Computed values

Compound  Symmetry  System  Method  Remark  CBM effective mass [m_0]
Zn2SSe  P3m1  (0001) plane strained biaxially by -0.5%  GGA-PBE  -  0.14
MgCd4Te5  Imm2  -  LDA  -  0.06
Sc2O3  Pbcn  on the lattice of Y2O3  GGA-PBEsol  -  1.74
SnSi3O8  C2  -1.2% biaxial strain in the (001) plane  GGA-PBEsol  -  0.73
InGaSSe  R3m  -  PBE+D3  -  0.13
scandium nitride  P63/mmc  (0001) plane strained biaxially by +0.75%  GLLB-SC  -  0.45
M'-yttrium tantalate  -  -  GGA-PBEsol  doubtful: the k-points may have missed a band edge, or a crossing of bands  1.72
strontium aluminum niobate  P4/mmm  -  GGA-PBE  doubtful  0.42
rutile magnesium fluoride  P42/mnm  -  GGA-PBE  -  0.53
Zn5S2Te3  R3m  -  r²SCAN  -  0.17
CsPbBr2Cl  P4/mmm  -  GGA-PBEsol  -  0.20
monoclinic hafnium oxide  P21/c  uniaxially strained by +3% along [010]  GGA-PBE  -  1.14
chromium oxybromide  -  2D slab, -3% in-plane biaxial strain  optB86b-vdW  -  0.99
Ga2AlAs3  Imm2  -  PBE+D3  -  0.05
phosphorus pentafluoride  P63/mmc  applied [1-100]–[0001] shear of +4.5%  rev-vdW-DF2  -  0.72
chalcopyrite zinc silicon arsenide  I-42d  -3% biaxial strain parallel to (100), zero out-of-plane strain  GGA-PBEsol  -  0.33
Pb4S2TeSe  Pm  -  LDA  -  0.24
BaHgGeSe4  Ama2  +1.8% shear strain between [001] and [010]  GGA-PBEsol  -  0.47
GeCSi2O8  C2  -  GGA-PBEsol  -  0.70
GaAlO3  R3m  (11-20) plane strained biaxially by +1.6%  WC  -  0.28
InNO4  P3221  uniaxially strained by -3% along [11-20], zero transverse strain  GGA-PBE  -  0.32
MgZn3Te4  P63mc  same cell size and shape as Zn3CdTe4  LDA  -  0.10
K2Na2H4SeS3  Cm  applied [100]–[010] shear of +2.25%  r²SCAN  -  0.37
barium aluminum tantalate  Fm-3m  -  GGA-PBE  -  0.89